HSE06 predicts that the (11-20) surface plane of NaIBr2 (space group #194) (t_film = 6.9 Å) has an average distance from each atom to its closest neighbor of 2.757 Å, a slab thickness d between the centres of the outermost atoms of 4.745 Å and a shortest interatomic distance d_min of 2.690 Å.